Task: estimate the r²SCAN result for an H atom (neighbours Ga at 1.59 Å (which has 3 O), Zn at 1.84 Å (4 O); nearest O at 2.50 and 2.75 Å) at an O vacancy holding one H (charge 0; as H on metal; the missing O was bonded to 1 In, 1 Ga and 1 Zn; nearest metals Ga at 1.8 Å, Zn at 2.1 Å, In at 2.5 Å, Zn at 2.7 Å and Zn at 3.2 Å) in a-InGaZnO₄ (remark: not checked against measurements; a learned potential made the glass; it may ionize in a larger cell; this form is never the stable one in HSE06).
Answer: ¹H a_iso 15.1 MHz, principal hyperfine parameter A_ii of ¹H (smallest in magnitude) 12.0 MHz, intermediate-magnitude principal value of the ¹H hyperfine tensor 12.8 MHz and principal value of A(¹H) with the largest magnitude 20.5 MHz